Computed values

Crystal  Method  Remark  Result
amorphous TaYO4/SiGe3  r²SCAN with hybrid band edges  a learned potential made the glass; this method failed its lab check  conduction band offset (barrier for electrons) 1.85 eV; valence band offset (barrier for holes) 3.262 eV
CrP2–InGaP2(110) interface  r²SCAN with HSE06 band edges  this method failed its lab check  n-type barrier height 0.78 eV; p-type barrier height 0.96 eV
MoSi2–InAlP2(110) interface  r2SCAN meta-GGA  -  interfacial energy γ 1.87 J m-2
Sc3RuC4–Ga2AsP(001) interface  r2SCAN meta-GGA  -  interfacial energy γ -0.31 J m-2